Computed values

[HSE] α-Al₂O₃, Oᵢ center, charge -1, spin 1/2, about C2 symmetry, nucleus: Al with 6 O at 1.82 to 2.02 Å, 3.95 Å from the atom with the most spin, mean of 2 alike (remark: this charge is never the stable one): ²⁷Al CQ = -8.79 MHz, quadrupole asymmetry parameter = 0.30, Voronoi spin population of the atom = 0.003 electrons, net s-electron spin within the atom's projector augmented-wave sphere = 0.001 electrons, p-orbital spin population in the atom's PAW sphere = 0.002 electrons, d-orbital spin population in the atom's PAW sphere = 0.001 electrons
[r2SCAN on HSE06 geometries] aluminum nitride AlN, Nᵢ center, charge +1, spin 1, about Cs symmetry, nucleus: Al with 4 N at 1.90 to 1.91 Å, 2.77 Å from the atom with the most spin: ²⁷Al CQ = 1.10 MHz, Voronoi spin population of the atom = 0.002 electrons